Calculated properties

Formula & Space group & Functional & avg. Bader vol. (Sc) [Å3] & avg. Bader vol. (Hf) [Å3] & avg. Bader vol. (Co) [Å3] \\
\hline
CoHf₂Sc & No. 62 & r²SCAN & 12.4 & 21.6 & 22.7 \\